DFT results

OH/NH-covered β-Si3N4(0001), with 6.0 OH nm⁻² and 6.0 NH nm⁻², reaction MoF6 → MoF5* + F* (opening one of the surface's Si-N bonds), 1.50 nm² periodic slab, gas held at 10 Pa; transition-state theory on rev-vdW-DF2//r2SCAN+rVV10 (remark: this method missed its lab check on sticking probabilities; a lower path may exist; includes a surface proton's move; other bonds change too; the slab has a lower form; with estimated vibrations); log10 of the rate constant of the reaction from the adsorbed state in s⁻¹ (250 °C): -12.4
non-crystalline Al2O3 with 7.2 surface OH groups per square nanometer, reaction [C6H6N]* + GaMe3 → Me* + [C6H6N]GaMe2 (GaMe3 = trimethylgallium) at a full inhibitor layer of aniline (bound by aniline + OH* → C6H6N* + H2O; 4.5 per nm²), less one molecule per cell,, 1.11 nm² periodic slab, gas held at 10 Pa; transition-state theory on HSE06-D3(BJ)//r2SCAN+rVV10 (remark: not checked against measurements; an unconfirmed saddle; one patch of a glass that a learned potential made; the slab has a lower form; with estimated vibrations); log10 of the rate constant of the reaction from the adsorbed state in s⁻¹ (250 °C): -3.6